DFT-HSE06 predicts that S on C's site next to a vacancy of C in C in Fd-3m (in the lowest form on its migration path) (remark: the same calculation in r2SCAN missed its lab check) has an Ω_rel at q = 0 of 1.0 Å³. DD-r2SCAN gives Ga on As's site next to interstitial Li in zinc-blende GaAs in F-43m (in its lowest form at each charge) (remark: the spin is unsure) a V_rel (q = +1, E_F = VBM) of 14.0 Å³, a relaxation volume in charge state +1 with the Fermi level at the conduction band minimum of 32.3 Å³, a minimum dE_f/dε over defect orientations for biaxial tensile strain in the (001) plane, q = +1, E_F at the VBM of -100 meV/%, a (dE_f/dε_∥)_max over orientations, (001) biaxial strain, tension positive, q = +1, E_F = E_VBM of -62 meV/%, a strain sensitivity of the defect formation energy under [110] uniaxial tensile stress, signed minimum over orientations (q = +1, Fermi level at VBM) of -70 meV/% and a max. dE_f/dε over orientations (uniaxial stress ∥ [110], tensile ε > 0, q = +1, E_F = E_VBM) of 9 meV/%.